Computed values

Ta₅Se₂ in I4/mmm was studied in PBEsol + SOC, where its TCR at 300 K equals 0.35 % per K, its ρ(77 K) equals 7.3 μΩ-cm, its 8 nm wire resistivity at 300 K along the best of three axes equals 44 μΩ-cm, its current-weighted MFP at 300 K equals 4.9 nm, its Drude momentum relaxation time at 300 K equals 9.3 fs and its carrier thermal conductivity at 300 K according to the Wiedemann–Franz law equals 18 W/m-K.
Hf₃B₄ in Immm was studied in PBEsol + SOC, where its TCR at 300 K equals 0.44 % per K, its ρ(77 K) equals 1.8 μΩ-cm, its 8 nm wire resistivity at 300 K along the best of three axes equals 17 μΩ-cm, its current-weighted MFP at 300 K equals 10 nm, its Drude momentum relaxation time at 300 K equals 16 fs and its carrier thermal conductivity at 300 K according to the Wiedemann–Franz law equals 44 W/m-K.
Within PBEsol + SOC, NaPt3B in P6/mmm is found to have a TCR at 300 K of 0.37 % per K, a ρ(77 K) of 1.7 μΩ-cm, a 8 nm wire resistivity at 300 K along the best of three axes of 16 μΩ-cm, a current-weighted MFP at 300 K of 15 nm, a Drude momentum relaxation time at 300 K of 20 fs and a carrier thermal conductivity at 300 K according to the Wiedemann–Franz law of 80 W/m-K.
Zr8N5 in P-4m2 was studied in r²SCAN, where its TCR at 300 K equals 0.42 % per K, its ρ(77 K) equals 6.0 μΩ-cm, its 8 nm wire resistivity at 300 K along the best of three axes equals 51 μΩ-cm, its current-weighted MFP at 300 K equals 4.4 nm, its Drude momentum relaxation time at 300 K equals 8.8 fs and its carrier thermal conductivity at 300 K according to the Wiedemann–Franz law equals 13 W/m-K.
YCu₄Al₈ in I4/mmm was studied in r²SCAN, where its TCR at 300 K equals 0.39 % per K, its ρ(77 K) equals 1.6 μΩ-cm, its 8 nm wire resistivity at 300 K along the best of three axes equals 33 μΩ-cm, its current-weighted MFP at 300 K equals 14 nm, its Drude momentum relaxation time at 300 K equals 18 fs and its carrier thermal conductivity at 300 K according to the Wiedemann–Franz law equals 54 W/m-K.
Within r²SCAN, HoZn in Pm3̄m is found to have a TCR at 300 K of 0.35 % per K, a ρ(77 K) of 9.0 μΩ-cm, a 8 nm wire resistivity at 300 K along the best of three axes of 59 μΩ-cm, a current-weighted MFP at 300 K of 2.6 nm, a Drude momentum relaxation time at 300 K of 5.2 fs and a carrier thermal conductivity at 300 K according to the Wiedemann–Franz law of 16 W/m-K.
DyMg in Pm3̄m was studied in r²SCAN, where its TCR at 300 K equals 0.35 % per K, its ρ(77 K) equals 8.3 μΩ-cm, its 8 nm wire resistivity at 300 K along the best of three axes equals 58 μΩ-cm, its current-weighted MFP at 300 K equals 2.9 nm, its Drude momentum relaxation time at 300 K equals 6.8 fs and its carrier thermal conductivity at 300 K according to the Wiedemann–Franz law equals 17 W/m-K.
Within r²SCAN, orthorhombic nickel monogermanide is found to have a TCR at 300 K of 0.37 % per K, a ρ(77 K) of 1.6 μΩ-cm, a 8 nm wire resistivity at 300 K along the best of three axes of 20 μΩ-cm, a current-weighted MFP at 300 K of 13 nm, a Drude momentum relaxation time at 300 K of 17 fs and a carrier thermal conductivity at 300 K according to the Wiedemann–Franz law of 67 W/m-K.
Li₈Pb₃ in R3̄m was studied in r²SCAN, where its TCR at 300 K equals 0.37 % per K, its ρ(77 K) equals 3.8 μΩ-cm, its 8 nm wire resistivity at 300 K along the best of three axes equals 39 μΩ-cm, its current-weighted MFP at 300 K equals 12 nm, its Drude momentum relaxation time at 300 K equals 14 fs and its carrier thermal conductivity at 300 K according to the Wiedemann–Franz law equals 33 W/m-K.
Ti₆O in P3̄1m was studied in r²SCAN, where its TCR at 300 K equals 0.38 % per K, its ρ(77 K) equals 8.2 μΩ-cm, its 8 nm wire resistivity at 300 K along the best of three axes equals 50 μΩ-cm, its current-weighted MFP at 300 K equals 3.0 nm, its Drude momentum relaxation time at 300 K equals 11 fs and its carrier thermal conductivity at 300 K according to the Wiedemann–Franz law equals 11 W/m-K.
Within r²SCAN, LiRh3 in Imm2 is found to have a TCR at 300 K of 0.37 % per K, a ρ(77 K) of 1.5 μΩ-cm, a 8 nm wire resistivity at 300 K along the best of three axes of 10 μΩ-cm, a current-weighted MFP at 300 K of 6.3 nm, a Drude momentum relaxation time at 300 K of 10 fs and a carrier thermal conductivity at 300 K according to the Wiedemann–Franz law of 66 W/m-K.
Within GGA-PBEsol, Ca₄Pd₄Si₃ in C2/c is found to have a TCR at 300 K of 0.37 % per K, a ρ(77 K) of 9.1 μΩ-cm, a 8 nm wire resistivity at 300 K along the best of three axes of 75 μΩ-cm, a current-weighted MFP at 300 K of 5.6 nm, a Drude momentum relaxation time at 300 K of 13 fs and a carrier thermal conductivity at 300 K according to the Wiedemann–Franz law of 13 W/m-K.
Within r²SCAN, HfTa3C4 in Pm-3m is found to have a TCR at 300 K of 0.40 % per K, a ρ(77 K) of 3.2 μΩ-cm, a 8 nm wire resistivity at 300 K along the best of three axes of 26 μΩ-cm, a current-weighted MFP at 300 K of 4.5 nm, a Drude momentum relaxation time at 300 K of 4.5 fs and a carrier thermal conductivity at 300 K according to the Wiedemann–Franz law of 37 W/m-K.
Heusler LiNi₂Sn was studied in PBEsol + SOC, where its TCR at 300 K equals 0.35 % per K, its ρ(77 K) equals 1.7 μΩ-cm, its 8 nm wire resistivity at 300 K along the best of three axes equals 20 μΩ-cm, its current-weighted MFP at 300 K equals 11 nm, its Drude momentum relaxation time at 300 K equals 13 fs and its carrier thermal conductivity at 300 K according to the Wiedemann–Franz law equals 82 W/m-K.
scandium disilicide in I4₁/amd was studied in r²SCAN, where its TCR at 300 K equals 0.40 % per K, its ρ(77 K) equals 2.2 μΩ-cm, its 8 nm wire resistivity at 300 K along the best of three axes equals 31 μΩ-cm, its current-weighted MFP at 300 K equals 6.2 nm, its Drude momentum relaxation time at 300 K equals 8.7 fs and its carrier thermal conductivity at 300 K according to the Wiedemann–Franz law equals 30 W/m-K.
RhAuZn₂ in P4/mmm was studied in r²SCAN, where its TCR at 300 K equals 0.35 % per K, its ρ(77 K) equals 1.3 μΩ-cm, its 8 nm wire resistivity at 300 K along the best of three axes equals 23 μΩ-cm, its current-weighted MFP at 300 K equals 30 nm, its Drude momentum relaxation time at 300 K equals 29 fs and its carrier thermal conductivity at 300 K according to the Wiedemann–Franz law equals 100 W/m-K.
Within r²SCAN, NbFeP in Pnma is found to have a TCR at 300 K of 0.40 % per K, a ρ(77 K) of 4.5 μΩ-cm, a 8 nm wire resistivity at 300 K along the best of three axes of 76 μΩ-cm, a current-weighted MFP at 300 K of 8.1 nm, a Drude momentum relaxation time at 300 K of 31 fs and a carrier thermal conductivity at 300 K according to the Wiedemann–Franz law of 15 W/m-K.
Within PBEsol + SOC, YHf₂N₃ in P3̄m1 is found to have a TCR at 300 K of 0.44 % per K, a ρ(77 K) of 1.3 μΩ-cm, a 8 nm wire resistivity at 300 K along the best of three axes of 25 μΩ-cm, a current-weighted MFP at 300 K of 8.2 nm, a Drude momentum relaxation time at 300 K of 8.1 fs and a carrier thermal conductivity at 300 K according to the Wiedemann–Franz law of 57 W/m-K.
Within r²SCAN, Heusler YCu₂In is found to have a TCR at 300 K of 0.35 % per K, a ρ(77 K) of 3.4 μΩ-cm, a 8 nm wire resistivity at 300 K along the best of three axes of 30 μΩ-cm, a current-weighted MFP at 300 K of 9.1 nm, a Drude momentum relaxation time at 300 K of 11 fs and a carrier thermal conductivity at 300 K according to the Wiedemann–Franz law of 43 W/m-K.
Within PBEsol + SOC, Ca2IrSi in R3m is found to have a TCR at 300 K of 0.35 % per K, a ρ(77 K) of 8.3 μΩ-cm, a 8 nm wire resistivity at 300 K along the best of three axes of 47 μΩ-cm, a current-weighted MFP at 300 K of 4.3 nm, a Drude momentum relaxation time at 300 K of 7.7 fs and a carrier thermal conductivity at 300 K according to the Wiedemann–Franz law of 17 W/m-K.
Within PBEsol + SOC, Bi₂AsTe in R3̄m is found to have a TCR at 300 K of 0.34 % per K, a ρ(77 K) of 6.3 μΩ-cm, a 8 nm wire resistivity at 300 K along the best of three axes of 39 μΩ-cm, a current-weighted MFP at 300 K of 4.7 nm, a Drude momentum relaxation time at 300 K of 4.3 fs and a carrier thermal conductivity at 300 K according to the Wiedemann–Franz law of 26 W/m-K.
Y₂IrAl₄Ge₂ in I4/mmm was studied in PBEsol + SOC, where its TCR at 300 K equals 0.37 % per K, its ρ(77 K) equals 3.6 μΩ-cm, its 8 nm wire resistivity at 300 K along the best of three axes equals 37 μΩ-cm, its current-weighted MFP at 300 K equals 14 nm, its Drude momentum relaxation time at 300 K equals 23 fs and its carrier thermal conductivity at 300 K according to the Wiedemann–Franz law equals 29 W/m-K.
Within r²SCAN, KCu₂Se₂ in I4/mmm is found to have a TCR at 300 K of 0.35 % per K, a ρ(77 K) of 9.1 μΩ-cm, a 8 nm wire resistivity at 300 K along the best of three axes of 49 μΩ-cm, a current-weighted MFP at 300 K of 5.4 nm, a Drude momentum relaxation time at 300 K of 15 fs and a carrier thermal conductivity at 300 K according to the Wiedemann–Franz law of 16 W/m-K.
Within r²SCAN, Ho₂Au₂In in P4/mbm is found to have a TCR at 300 K of 0.34 % per K, a ρ(77 K) of 9.5 μΩ-cm, a 8 nm wire resistivity at 300 K along the best of three axes of 30 μΩ-cm, a current-weighted MFP at 300 K of 4.5 nm, a Drude momentum relaxation time at 300 K of 7.0 fs and a carrier thermal conductivity at 300 K according to the Wiedemann–Franz law of 17 W/m-K.